Simulation summary

| Formula | Space group | System | Method | Remark | Formation enthalpy [eV] |
|---|---|---|---|---|---|
| V₃Cr₂Al₂ | No. 166 | neutral antisite Al on the Cr sublattice, 28-atom cell, chemical potentials of the pure elements | GAM | doubtful: it includes the strain energy of another functional's geometry | 0.05 |
| WTi2VC4 | R-3m | neutral C vacancy (next to 3 Ti and 3 V), 32-atom cell, from the pure elements | TM | doubtful: it includes the strain energy of another functional's geometry | 0.61 |
| Ca₂LaGa₆ | No. 162 | neutral Ca vacancy, 54-atom cell, chemical potentials of the pure elements | LDA | doubtful: it includes the strain energy of another functional's geometry | 3.42 |
| Hf₂Ni₉Al | No. 123 | neutral Al vacancy, 48-atom cell, chemical potentials of the pure elements | r²SCAN | - | 3.73 |